Computed values

r2SCAN+rVV10 gives C₆H₂N₁₄O₄ [No. 14] a shortest H–N distance of 1.02 angstrom, a shortest O–N distance of 1.22 angstrom, a nearest-neighbour N–N distance of 1.31 angstrom and a shortest C–N distance of 1.32 angstrom.